{"formula": "a-SiO2 terminated by OH at an areal density of 4.1 nm⁻²", "case": "band of the bend of OH bonded to Si (mixed with the Si-O stretch of OH bonded to Si; motion of the slab's own bonds; the higher in wavenumber of 2 such; one mode per cell) at the reacting site before the step O-H* + SiHCl3 → O-SiHCl2* + HCl, 1.5 nm² cell", "xc": "rev-vdW-DF2", "remark": "not checked against measurements; one small patch, and a learned potential made the glass; less sure, as it couples to atoms that were held", "infrared intensity (per cell, field normal to the surface) [km/mol]": 87}
{"formula": "(2×1)-reconstructed Si(001) with all other surface sites left bare", "case": "band of the scissor of SiH2 bonded to two Si (one mode per cell) at the reacting site before the step SiH2* → Si* + H2(g) (bridging the two atoms of one dimer (Si and Si)), 2.4 nm² cell", "xc": "GGA-PBEsol", "remark": "not checked against measurements", "infrared intensity (per cell, field normal to the surface) [km/mol]": 51}
{"formula": "hydroxylated (001) surface of monoclinic HfO2 with 7.6 bridging OH groups per nm²", "case": "band of the symmetric Si-C stretch of CH3 bonded to Si (one mode per cell) at the reacting site after the step O-H* + SiMe3(NMe2) → O-SiMe3* + HNMe2, 1.1 nm² cell", "xc": "GGA-PBEsol", "remark": "not checked against measurements; the product may have lower forms", "infrared intensity (per cell, field normal to the surface) [km/mol]": 0.2}
{"formula": "hydroxylated α-Al2O3(0001), with 15.3 bridging OH per nm²", "case": "band of the Al-O stretch of OH bonded to two Al (mixed with the motion of the slab's own bonds; one mode per cell) at the reacting site before the step O-HfCl3* + H2O → O-HfCl2(OH)* + HCl (earlier: HfCl4 binds at O-H and loses Cl as HCl), 1.4 nm² cell", "xc": "r²SCAN+rVV10", "remark": "not checked against measurements; less sure, as it couples to atoms that were held", "infrared intensity (per cell, field normal to the surface) [km/mol]": 6.5}
{"formula": "hydroxylated bixbyite In2O3(111), with 3.4 bridging OH per nm²", "case": "band of the O-H stretch of OH bonded to two In (one mode per cell) at the reacting site before the step O-H* + MoO2Cl2 → O-MoO2Cl* + HCl, 1.8 nm² cell", "xc": "rev-vdW-DF2", "remark": "not checked against measurements", "infrared intensity (per cell, field normal to the surface) [km/mol]": 12}
{"formula": "bare AlN(10-10)", "case": "band of the rock of CH3 bonded to N (mixed with the umbrella of CH3 bonded to Si; the highest in wavenumber of 4 such; one mode per cell) at the reacting site after the step SiMe3(NMe2) → SiMe3* + NMe2*, 0.9 nm² cell", "xc": "rev-vdW-DF2", "remark": "not checked against measurements; the product may have lower forms", "infrared intensity (per cell, field normal to the surface) [km/mol]": 15}
{"formula": "clean (0001) surface of ruthenium", "case": "band of the Mo-O stretch of O bonded to Mo and Ru (one mode per cell) at the reacting site after the step MoOCl4 → MoOCl3* + Cl*, 1.0 nm² cell", "xc": "rev-vdW-DF2", "remark": "not checked against measurements; the product may have lower forms", "infrared intensity (per cell, field normal to the surface) [km/mol]": 5.0}
{"formula": "GaN(0001) with 0.75 ML NH2 and 0.25 ML NH3 on the top-layer Ga atoms", "case": "band of the wag of NH2 bonded to Ga (mixed with the torsion of NH3 bonded to Ga; the 2nd highest in wavenumber of 3 such; 3 modes per cell), 1.0 nm² cell", "xc": "r²SCAN+rVV10", "remark": "not checked against measurements; the slab has an unscreened polarization field", "infrared intensity (per cell, field normal to the surface) [km/mol]": 6.0}